Calculations on CaMgSe₂ in P4/mmm with GLLB-SC yield a computed E_g^dir of 3.496 eV.
Calculations on MoAu₂Cu in P4/mmm with PET-OMat-S (machine-learned potential) yield an E_f of 0.11 eV/atom.
Calculations on InGaSb2O8 in P-1 with AFQMC yield an atomisation energy per atom of 4.487 eV/atom.
Calculations on Ag₅InGe in P4/mmm with SCAN (remark: doubtful: it includes the strain energy of another functional's geometry) yield an E_f of 0.05 eV/atom.